Computed values

Compound, System, Method, Remark, "Trap energy ET − EV for the +4/-1 transition, with respect to the a-In3GaZn2O8 valence band [eV]"
N substituting for O near the a-Al2O3/a-In3GaZn2O8 interface, "z = 0.1 Å into a-In3GaZn2O8 (z = 0 at interface 1), bonding neighbors: 1 Al, 1 Ga, 1 In", TASK, one site in one model; a metastable level in HSE06; includes a wider rearrangement of the stack; not converged with the cell's size; an unsure charge correction; its depth differs with its charge; the same calculation in HSE06 missed its lab check, 1.06